{"compound": "In₈Bi₃P₅", "space_group": "I4̄m2, tetragonal", "method": "hybrid DFT (HSE06)", "calculated band gap [eV]": 0.00}
{"compound": "TiP₄", "space_group": "C2/m, monoclinic", "system": "using the VP₄ cell parameters", "method": "DFT-PBEsol", "calculated band gap [eV]": 0.00}
{"compound": "half-Heusler TiPtGe", "space_group": "F-43m", "system": "at 12 GPa", "method": "ωB97X", "calculated band gap [eV]": 5.87}
{"compound": "TiWAl", "space_group": "I4mm, tetragonal", "method": "SOGGA", "calculated band gap [eV]": 0.00}
{"compound": "Sr₂SnI₆", "space_group": "C2/m, monoclinic", "method": "DFT (LDA)", "calculated band gap [eV]": 2.31}
{"compound": "SnTaNbO₆", "space_group": "Cm, monoclinic", "system": "under biaxial strain of +1% in the (001) plane", "method": "Hartree-Fock", "remark": "doubtful: it relaxed to a cell whose proportions differ from the given one's by over 8%", "calculated band gap [eV]": 10.41}
{"compound": "In₄AlGaN₆", "space_group": "Pm, monoclinic", "system": "uniaxial strain ∥ [100]: +1%", "method": "hybrid DFT (HSE06)", "calculated band gap [eV]": 1.21}
{"compound": "Y₃GaO", "space_group": "Pm3̄m, cubic", "method": "hybrid DFT (HSE06)", "calculated band gap [eV]": 0.00}
{"compound": "TiNbVW", "space_group": "F4̄3m, cubic", "system": "at a pressure of 3 GPa", "method": "DFT-PBEsol", "calculated band gap [eV]": 0.00}
{"compound": "TiMoSe₃Te", "space_group": "P3m1, trigonal", "method": "hybrid DFT (HSE06)", "calculated band gap [eV]": 0.00}
{"compound": "Ag₂CdGeS₂Te₂", "space_group": "C2, monoclinic", "method": "SOGGA", "calculated band gap [eV]": 0.26}
{"compound": "ordered Sc₀.₅In₀.₂₅Ga₀.₂₅N", "space_group": "P2/m, monoclinic", "system": "under biaxial strain of +2.4% in the (001) plane, other dimensions fixed", "method": "vdW-DF3-opt2", "calculated band gap [eV]": 1.37}
{"compound": "ordered AlP₀.₄As₀.₄Sb₀.₂", "space_group": "Imm2, orthorhombic", "system": "at a pressure of 2 GPa", "method": "MS-PBEl", "calculated band gap [eV]": 1.12}
{"compound": "SrH₂S₂", "space_group": "P3̄m1, trigonal", "method": "hybrid DFT (HSE06)", "calculated band gap [eV]": 4.53}
{"compound": "RbCO₃", "space_group": "R3̄c, rhombohedral", "method": "OFR2", "calculated band gap [eV]": 0.00}
{"compound": "Mg₂Ga₂Se₃Te₂", "space_group": "P3̄m1, trigonal", "system": "using the Mg₂Al₂Se₃Te₂ cell parameters", "method": "HSE06+D3(BJ)", "calculated band gap [eV]": 1.79}
{"compound": "RbK₂Cu₃Cl₆", "space_group": "C2/m, monoclinic", "method": "optB88-vdW", "calculated band gap [eV]": 3.01}
{"compound": "KAlSbH", "space_group": "R3m", "system": "-1% biaxial strain in the (0001) plane", "method": "M06-2X", "calculated band gap [eV]": 4.00}
{"compound": "Li₃P", "space_group": "Pm3̄n, cubic", "method": "hybrid DFT (HSE06)", "calculated band gap [eV]": 1.76}
{"compound": "InGa2AlSb4", "space_group": "P3m1", "method": "PBEsol+D3", "calculated band gap [eV]": 0.00}
{"compound": "Y₆Ge₃SeS₂", "space_group": "C2/m, monoclinic", "method": "HISS", "calculated band gap [eV]": 0.00}
{"compound": "CsRbAuCl", "space_group": "F4̄3m, cubic", "method": "OFR2", "calculated band gap [eV]": 3.39}
{"compound": "ordered CrS₁.₅Se₀.₅", "space_group": "P3m1, trigonal", "system": "at a pressure of 2 GPa", "method": "HSE06+D3(BJ)", "calculated band gap [eV]": 0.58}
{"compound": "C₂HgN₂", "space_group": "I4̄2d, tetragonal", "system": "at a pressure of 1.5 GPa", "method": "HSEsol", "calculated band gap [eV]": 5.86}
{"compound": "YScPdCu", "space_group": "Amm2, orthorhombic", "method": "rMS-RPBEl", "calculated band gap [eV]": 0.00}
{"compound": "Sr₂CdSb₂", "space_group": "Cmc2₁, orthorhombic", "method": "hybrid DFT (HSE06)", "calculated band gap [eV]": 1.25}
{"compound": "MgSiO₃", "space_group": "R32, rhombohedral", "system": "at a pressure of 2 GPa", "measured": "MgSiO3 (enstatite, Pbca) at ambient pressure: band gap 8.8 eV (300 K, normal-incidence specular reflectance)", "method": "GW (G0W0 from r2SCAN)", "calculated band gap [eV]": 8.44}
{"compound": "ordered InP₀.₅As₀.₅", "space_group": "P3m1, trigonal", "method": "hybrid DFT (HSE06)", "calculated band gap [eV]": 0.60}
{"compound": "SnPb₃CGe₃", "space_group": "P3m1, trigonal", "method": "hybrid DFT (HSE06)", "calculated band gap [eV]": 0.00}
{"compound": "Cu2GaAlSe2S2", "space_group": "P1", "method": "hybrid DFT (HSE06)", "calculated band gap [eV]": 2.17}
{"compound": "AlBF₄", "space_group": "I4̄2m, tetragonal", "method": "DFT (r2SCAN)", "calculated band gap [eV]": 3.92}
{"compound": "Ca₃N₂", "space_group": "R3̄c, rhombohedral", "measured": "Ca3N2 (α, anti-bixbyite, Ia-3): band gap 1.55 eV", "method": "hybrid DFT (HSE06)", "calculated band gap [eV]": 1.70}